DFT results

PbSnO2 (Cmc2_1) (at 3 GPa) was studied in PBE+rVV10L, where its calculated VBM–CBM gap equals 1.28 eV.
w-boron nitride (-3% uniaxial strain along [0001]) was studied in r²SCAN, where its conduction-band effective mass equals 0.40 mₑ.
Zn2SnGeO6 (R3) was studied in HSE06@PBE, where its calculated VBM–CBM gap equals 3.30 eV.
Within PBE+D3(BJ), antimony sulfobromide (Pnma) is found to have a conduction-band effective mass of 0.38 mₑ.